Simulation summary

rev-vdW-DF2//r2SCAN+rVV10 gives the etch step *Ni + *Br → NiBr(g) (the Ni is an adatom, and takes Br from the terrace) on Br-covered NiAl(110) (1.1 Br/nm² on the terrace) (0.92 nm² slab cell) (remark: not checked against measurements; another form of the site takes a further ligand with no barrier) a reaction energy (to the adsorbed products, before desorption) of -0.36 eV.
optB88-vdW//rev-vdW-DF2 predicts that surface decomposition of MoOI4* to MoOI3* + I* on the Si termination of Mo5Si3(110) (remark: this method puts whole depositions too far uphill) has a reaction energy (each species adsorbed separately) of -1.29 eV.
r2SCAN+rVV10 predicts that the reaction In-O + HCl → In-Cl + H-O of one molecule with one In-O bond in InGaZnO4 (amorphous) (one 2.09 Å In–O bond picked for a low transition state and a low product, attacked In bonded to 5 O, leaving O bonded to 1 Zn and 2 In at 93° and 132° to the bond) (remark: this method missed its lab check on reaction energies; a learned potential made the glass; other bonds change too; the search is unsure in glasses with a metal; the molecule falls apart with no barrier; includes a lasting rearrangement of the glass) has a reaction energy (from the free gas and the empty glass, negative if favourable) of -0.63 eV.
RPBE//rev-vdW-DF2 gives CCCHCHCHCC* → CCHCHCHCC* + C* on Rh(100) (remark: not checked against measurements) a reaction energy (each species adsorbed separately) of -0.69 eV.
r2SCAN+rVV10//rev-vdW-DF2 gives the reaction Ru(dmbd)(CO)3* + O* → Ru(CH3C(CH2)C(CH2)CH2)(CO)3* + OH* on Ru(10-15) (dmbd: 2,3-dimethylbutadiene) (remark: this method puts whole depositions too far uphill) a reaction energy (each species adsorbed separately) of 0.16 eV.
optB88-vdW//rev-vdW-DF2 predicts that the reaction Ta((CH3)3CN)(HN(CH3)2)(N(CH3)2)N* → Ta((CH3)3CN)(N(CH3)2)N* + HN(CH3)2* on N-terminated ε-TaN(10-11) (remark: this method puts whole depositions too far uphill) has a reaction energy (each species adsorbed separately) of -0.78 eV.
r2SCAN+rVV10//rev-vdW-DF2 gives the reaction AlCpI2* → AlI2* + (Cp)* on Al-terminated D023-ZrAl3(110) (remark: this method puts whole depositions too far uphill) a reaction energy (each species adsorbed separately) of -0.12 eV.
rev-vdW-DF2 predicts that the bond scission of adsorbed CHCHO that gives C2H2* and O* on iridium (100) (remark: not checked against measurements) has a reaction energy (each species adsorbed separately) of -0.42 eV.
RPBE//r2SCAN+rVV10 predicts that the etch step (*Si)2(*SiH)SiH → the surface without it + SiH2(g) (SiH2 leaving, with its neighbour's H) on Si(100)-(2×1), with one H on each dimer atom (1.18 nm² cell) (remark: r2SCAN+rVV10 missed its lab check on desorption; for the first to leave a perfect terrace) has a reaction energy (to the separated products) of 5.69 eV.
rev-vdW-DF2 gives the reaction Al(acac)Cl2* → Al(acac)Cl* + Cl* on Al/Cu-terminated η2-CuAl(001) (axes b < c < a) (acac: acetylacetonate) (remark: this method puts whole depositions too far uphill) a reaction energy (each species adsorbed separately) of -0.25 eV.
RPBE//rev-vdW-DF2 predicts that scission of surface-bound Co(PF3)4 into surface-bound Co(PF3)3 and PF3 on Co(0001) (remark: this method puts whole depositions too far uphill; a bond is so stretched that an adsorbate may be little more than its pieces; a ligand is bound by another atom than usual) has a reaction energy (each species adsorbed separately) of -1.85 eV.
r2SCAN on r2SCAN+rVV10 geometries predicts that the reaction Si-O + NH3 → Si-NH2 + H-O of one molecule with one Si-O bond in La2Si2O7 (amorphous) (local environment of one typical 1.71 Å bond: 4 O around the attacked Si, 2 Si and 1 La around the leaving O, whose remaining bonds make 88° and 127° with that bond) (remark: the same calculation in r2SCAN+rVV10 missed its lab check on reaction energies; a learned potential made the glass; other bonds change too; the search is unsure in glasses with a metal; includes a lasting rearrangement of the glass) has a reaction energy (from the free gas and the empty glass, negative if favourable) of 1.45 eV.
optB88-vdW//rev-vdW-DF2 gives the reaction Ti(CH3CH(CH3)O)* → Ti(CH3C(CH3)O)* + H* on Si/Ti-terminated C54-TiSi2(131) (axes a < b < c) (remark: this method puts whole depositions too far uphill) a reaction energy (each species adsorbed separately) of 0.39 eV.
rev-vdW-DF2 on r2SCAN+rVV10 geometries gives the reaction Al-O + H2 → Al-H + H-O of one molecule with one Al-O bond in Zr2Al2O7 (amorphous) (at one 1.81 Å bond between the attacked Al (bonded to 5 O) and the leaving O (bonded to 1 Al and 2 Zr, at 101° and 125° to the bond), selected for its low transition state) (remark: the same calculation in r2SCAN+rVV10 missed its lab check on reaction energies; a learned potential made the glass; other bonds change too; the search is unsure in glasses with a metal; the attacked bond doesn't fully break) a reaction energy (from the free gas and the empty glass, negative if favourable) of 1.07 eV.
r2SCAN on r2SCAN+rVV10 geometries gives the reaction Si-O + H2S → Si-SH + H-O of one molecule with one Si-O bond in porous carbon-doped oxide (SiCOH) with a methyl-to-silicon ratio of 2:3 (Si27C18O45H54 supercell) (min. found across such bonds) (remark: the same calculation in r2SCAN+rVV10 missed its lab check on reaction energies; the glass is a bond-switching model) a reaction energy (from the free gas and the empty glass, negative if favourable) of 0.36 eV.
r2SCAN+rVV10 gives the ligand transfer O* + SO2Cl2 → O-SO2Cl* + Cl*, which hands Cl to a top Co atom (originally bonded to 5 O) on bare CoO(100) (1.42 nm² cell) (remark: not checked against measurements; includes a rearrangement of the surface) a reaction energy (from the separated reactants to the product) of -2.20 eV.